At the hybrid DFT (HSE06) level, Sr substituting for La in CsLa₂O₄Rb (space group P6̄m2) (substitution level 1/8) (remark: doubtful: it includes the strain energy of another functional's geometry) shows a substitution energy E_sub of 4.66 eV. According to DFT (r2SCAN), a (100) thin film of Hf₅In₂ (~13 Å thick ({211} of the parent cubic lattice)) has a WF of 3.71 eV.